Computed values

crystal, symmetry, system, method, remark, result
eskolaite (Cr₂O₃), -, "Sn_Cr, substituted fraction x = 1/16", AM05+U, "doubtful: the moment doesn't fit the electron count, so bands are partly filled on this k-mesh", net spin moment of the cell 3.637 μB; largest spin moment on one atom 3.111 μB
HfZrAu3In3, Fmm2, -, DFT-PBE, -, density 12.26 g/cm³; mean distance to the nearest neighbour 3.025 Å; lattice constant a 8.597 Å; lattice constant b 8.600 Å; lattice constant c 17.67 Å; mean distance from Zr to its 12 nearest neighbours 3.073 Å
NaSbTe2, P3m1, "(11-20) surface, 10.4 Å film", HSE06@PBE, "doubtful: the cells may differ in a second way, such as a distortion that only some of them made, so their differences needn't come from the stated change", ionization energy 5.25 eV
ordered Al₀.₇₅Ga₀.₂₅As, "Pm3̄m, no. 221", -, PET-OMat-S (machine-learned potential), -, energy of formation -0.14 eV/atom
Pt₃CuAl₄, "R3, no. 146", "Au_Cu, substituted fraction x = 1/4", DFT-PBEsol, doubtful, density of states within about 0.4 eV of the Fermi level 0.220 states/eV per atom
La₃YTa₂Nb₂O₁₆, "C2, no. 5", -, MACE-MPA-0 (machine-learned potential), -, shear modulus (Hill average) 50.60 GPa; Young's modulus (Hill average) 133.3 GPa; highest zone-centre vibration of the computed cell 770.1 cm⁻¹; energy of mixing from La2TaNbO8 and Y2TaNbO8 in the C2 structure 7.440 meV/atom; Poisson's ratio (Hill average) 0.317; longitudinal speed of sound in a polycrystal 5.364 km/s
Al₃Ni₂, "R3̄m, no. 166", -, EAM (force field), -, volume 12.9 Å³/atom
Hf₂CSn MAX phase, -, "Nᵢ[0], 32-atom simulation cell, with respect to the elemental phases", DFT-PBE, doubtful: it includes the strain energy of another functional's geometry, defect formation energy 0.39 eV